| crystal | symmetry | theory | result |
|---|---|---|---|
| Ge3 La2 P1 Pt4 | Pm | r2SCAN meta-GGA | imaginary dielectric function ε2 (interband only) at 0.5 eV 59; imaginary dielectric function ε2 (interband only) at 0.75 eV 39; imaginary dielectric function ε2 (interband only) at 1 eV 22; imaginary dielectric function ε2 (interband only) at 1.25 eV 20; imaginary dielectric function ε2 (interband only) at 1.5 eV 18; imaginary dielectric function ε2 (interband only) at 2 eV 11 |
| Al10 Mg1 Rh2 | Cmcm | r2SCAN meta-GGA | imaginary dielectric function ε2 (interband only) at 0.5 eV 66; imaginary dielectric function ε2 (interband only) at 0.75 eV 66; imaginary dielectric function ε2 (interband only) at 1 eV 54; imaginary dielectric function ε2 (interband only) at 1.25 eV 43; imaginary dielectric function ε2 (interband only) at 1.5 eV 41; imaginary dielectric function ε2 (interband only) at 2 eV 40 |
| Ba4 Ga5 In1 Sr1 | P-6m2 | r2SCAN meta-GGA | imaginary dielectric function ε2 (interband only) at 3 eV 13; imaginary dielectric function ε2 (interband only) at 5 eV 4.7 |
| Nb14ZnSn | P4/mmm | r2SCAN meta-GGA | imaginary dielectric function ε2 (interband only) at 3 eV 19; imaginary dielectric function ε2 (interband only) at 5 eV 15 |
| Ba4 Bi3 Fe1 O12 | Im-3m | r²SCAN+U | imaginary dielectric function ε2 (interband only) at 0.5 eV 1.7; imaginary dielectric function ε2 (interband only) at 0.75 eV 4.0; imaginary dielectric function ε2 (interband only) at 1 eV 2.9; imaginary dielectric function ε2 (interband only) at 1.25 eV 1.8; imaginary dielectric function ε2 (interband only) at 1.5 eV 1.7; imaginary dielectric function ε2 (interband only) at 2 eV 3.1 |
| Ga2 Ir3 Zn2 | R-3m | r2SCAN meta-GGA | imaginary dielectric function ε2 (interband only) at 0.5 eV 65; imaginary dielectric function ε2 (interband only) at 0.75 eV 52; imaginary dielectric function ε2 (interband only) at 1 eV 47; imaginary dielectric function ε2 (interband only) at 1.25 eV 36; imaginary dielectric function ε2 (interband only) at 1.5 eV 27; imaginary dielectric function ε2 (interband only) at 2 eV 19 |
| Au4 La1 Mg2 Zn1 | R-3m | r2SCAN meta-GGA | imaginary dielectric function ε2 (interband only) at 0.5 eV 65; imaginary dielectric function ε2 (interband only) at 0.75 eV 42; imaginary dielectric function ε2 (interband only) at 1 eV 32; imaginary dielectric function ε2 (interband only) at 1.25 eV 35; imaginary dielectric function ε2 (interband only) at 1.5 eV 34; imaginary dielectric function ε2 (interband only) at 2 eV 19 |
| LaMg5Ge2 | Immm | r2SCAN meta-GGA | imaginary dielectric function ε2 (interband only) at 0.5 eV 56; imaginary dielectric function ε2 (interband only) at 0.75 eV 54; imaginary dielectric function ε2 (interband only) at 1 eV 37; imaginary dielectric function ε2 (interband only) at 1.25 eV 28; imaginary dielectric function ε2 (interband only) at 1.5 eV 26; imaginary dielectric function ε2 (interband only) at 2 eV 18 |
| NP-LaPdSn | - | r2SCAN meta-GGA | imaginary dielectric function ε2 (interband only) at 0.5 eV 35; imaginary dielectric function ε2 (interband only) at 0.75 eV 21; imaginary dielectric function ε2 (interband only) at 1 eV 20; imaginary dielectric function ε2 (interband only) at 1.25 eV 22; imaginary dielectric function ε2 (interband only) at 1.5 eV 17; imaginary dielectric function ε2 (interband only) at 2 eV 14 |
| Ba2 Ni3 Si5 | Ibam | r2SCAN meta-GGA | imaginary dielectric function ε2 (interband only) at 0.5 eV 25; imaginary dielectric function ε2 (interband only) at 0.75 eV 17; imaginary dielectric function ε2 (interband only) at 1 eV 20; imaginary dielectric function ε2 (interband only) at 1.25 eV 21; imaginary dielectric function ε2 (interband only) at 1.5 eV 19; imaginary dielectric function ε2 (interband only) at 2 eV 14 |
| Ho1 Pt3 | Pm-3m | r2SCAN meta-GGA | imaginary dielectric function ε2 (interband only) at 0.5 eV 12; imaginary dielectric function ε2 (interband only) at 0.75 eV 16; imaginary dielectric function ε2 (interband only) at 1 eV 13; imaginary dielectric function ε2 (interband only) at 1.25 eV 13; imaginary dielectric function ε2 (interband only) at 1.5 eV 23; imaginary dielectric function ε2 (interband only) at 2 eV 16 |
| Ca1 La2 Ni1 Sr1 | P4/mmm | r2SCAN meta-GGA | imaginary dielectric function ε2 (interband only) at 3 eV 8.4; imaginary dielectric function ε2 (interband only) at 5 eV 2.6 |
| Ba2 Ge3 Pt4 Zn1 | P-4m2 | r2SCAN meta-GGA | imaginary dielectric function ε2 (interband only) at 0.5 eV 69; imaginary dielectric function ε2 (interband only) at 0.75 eV 43; imaginary dielectric function ε2 (interband only) at 1 eV 27; imaginary dielectric function ε2 (interband only) at 1.25 eV 18; imaginary dielectric function ε2 (interband only) at 1.5 eV 17; imaginary dielectric function ε2 (interband only) at 2 eV 12 |
| La5 Ru1 Sn3 | P63/mcm | r2SCAN meta-GGA | imaginary dielectric function ε2 (interband only) at 3 eV 13; imaginary dielectric function ε2 (interband only) at 5 eV 8.2 |
| Ti3VC2Sb2 | P3m1 | r2SCAN meta-GGA | imaginary dielectric function ε2 (interband only) at 0.5 eV 58; imaginary dielectric function ε2 (interband only) at 0.75 eV 41; imaginary dielectric function ε2 (interband only) at 1 eV 41; imaginary dielectric function ε2 (interband only) at 1.25 eV 35; imaginary dielectric function ε2 (interband only) at 1.5 eV 24; imaginary dielectric function ε2 (interband only) at 2 eV 17 |
| SrPd4GaSn2 | R-3m | r2SCAN meta-GGA | imaginary dielectric function ε2 (interband only) at 3 eV 7.3; imaginary dielectric function ε2 (interband only) at 5 eV 5.3 |
| C1 Ti1 V1 | Pnma | r2SCAN meta-GGA | imaginary dielectric function ε2 (interband only) at 0.5 eV 26; imaginary dielectric function ε2 (interband only) at 0.75 eV 30; imaginary dielectric function ε2 (interband only) at 1 eV 27; imaginary dielectric function ε2 (interband only) at 1.25 eV 23; imaginary dielectric function ε2 (interband only) at 1.5 eV 23; imaginary dielectric function ε2 (interband only) at 2 eV 19 |
| Co1 Fe1 La2 Si2 | P-4m2 | r2SCAN meta-GGA | imaginary dielectric function ε2 (interband only) at 3 eV 14; imaginary dielectric function ε2 (interband only) at 5 eV 8.5 |
| PtTeSe | P3m1 | r²SCAN+rVV10 | imaginary dielectric function ε2 (interband only) at 3 eV 13; imaginary dielectric function ε2 (interband only) at 5 eV 7.1 |
| Au1 N1 Sc2 V1 | P4/mmm | r2SCAN meta-GGA | imaginary dielectric function ε2 (interband only) at 0.5 eV 55; imaginary dielectric function ε2 (interband only) at 0.75 eV 30; imaginary dielectric function ε2 (interband only) at 1 eV 21; imaginary dielectric function ε2 (interband only) at 1.25 eV 23; imaginary dielectric function ε2 (interband only) at 1.5 eV 22; imaginary dielectric function ε2 (interband only) at 2 eV 16 |
| ThGeTe | I4/mmm | r²SCAN+rVV10 | imaginary dielectric function ε2 (interband only) at 3 eV 18; imaginary dielectric function ε2 (interband only) at 5 eV 10 |
| Ag5 Mg1 Sr6 | Immm | r2SCAN meta-GGA | imaginary dielectric function ε2 (interband only) at 3 eV 6.3; imaginary dielectric function ε2 (interband only) at 5 eV 3.2 |
| IrCuZn3 | C2/m | r2SCAN meta-GGA | imaginary dielectric function ε2 (interband only) at 3 eV 11; imaginary dielectric function ε2 (interband only) at 5 eV 9.8 |
| YIrAl4 | Cmcm | r2SCAN meta-GGA | imaginary dielectric function ε2 (interband only) at 3 eV 16; imaginary dielectric function ε2 (interband only) at 5 eV 7.8 |